DFT results

| formula | space group | system | theory | result |
|---|---|---|---|---|
| rubidium silver indium bromide RbAgIn2Br8 | P-1, No. 2 | at 4 GPa | DFT-r2SCAN | longest In bond length in the first coordination shell 2.800 Å; change in cell volume -12.15 % |
| indium gallium aluminum antimonide In2Ga3AlSb6 | Pmm2, No. 25 | -1.2% biaxial strain in the (100) plane | DFT-PBEsol | longest In bond length in the first coordination shell 2.786 Å; (100) out-of-plane strain 0.940 % |
| B2 In1 N3 | Cmc21, No. 36 | +1.5% biaxial strain in the (100) plane | DFT-PBEsol | longest In bond length in the first coordination shell 2.379 Å; (100) out-of-plane strain -0.535 % |
| Na2In2S3 | C2/m | +1.6% biaxial strain in the (010) plane | DFT-PBE | longest In bond length in the first coordination shell 2.789 Å; (010) out-of-plane strain -0.800 % |
| indium gallium aluminum arsenide In2GaAlAs4 | Pmm2, No. 25 | +1.5% biaxial strain in the (100) plane | DFT-PBE | longest In bond length in the first coordination shell 2.678 Å; (100) out-of-plane strain -0.885 % |
| Ga3 In5 P3 Sb5 | Pm, No. 6 | -1.2% biaxial strain in the (100) plane | DFT-r2SCAN | longest In bond length in the first coordination shell 2.840 Å; (100) out-of-plane strain 0.994 % |
| indium gallium arsenide In3GaAs4 | Amm2, No. 38 | - | DFT-PBE | longest In bond length in the first coordination shell 2.696 Å |
| indium aluminum nitride In5Al2N7 | C2, No. 5 | +0.8% biaxial strain in the (001) plane | DFT-PBEsol | longest In bond length in the first coordination shell 2.185 Å; (001) out-of-plane strain -0.831 % |
| Al2 Ga1 In1 O1 S5 | P1, No. 1 | -3% biaxial strain in the (001) plane | DFT-PBEsol | longest In bond length in the first coordination shell 2.607 Å; (001) out-of-plane strain 2.102 % |
| intermetallic NiIn4 | Ccce, No. 68 | +1% biaxial strain in the (001) plane | DFT-PBE | longest In bond length in the first coordination shell 3.173 Å |
| ScInN2 | Cm | -2.4% uniaxial strain along [100] | DFT-PBEsol | longest In bond length in the first coordination shell 2.353 Å; mean lateral strain ε_lat 0.750 % |
| Au4CuIn2Sn | Pmm2 | at 4 GPa | DFT-r2SCAN | longest In bond length in the first coordination shell 3.611 Å; change in cell volume -4.299 % |
| intermetallic CuIn2 | Amm2, No. 38 | at 0.5 GPa | DFT-PBEsol | longest In bond length in the first coordination shell 3.293 Å; change in cell volume -0.893 % |
| indium gallium phosphide InGaP2 | Pmn21, No. 31 | -0.75% biaxial strain in the (001) plane | DFT-PBE | longest In bond length in the first coordination shell 2.572 Å; (001) out-of-plane strain 0.706 % |
| indium gallium selenide InGaSe2 | I222, No. 23 | +2% biaxial strain in the (001) plane | DFT-PBE | longest In bond length in the first coordination shell 3.521 Å; (001) out-of-plane strain -1.500 % |
| In7P3Sb4 | Imm2 | +1% uniaxial strain along [100] | DFT-PBE | longest In bond length in the first coordination shell 2.839 Å; mean lateral strain ε_lat -0.281 % |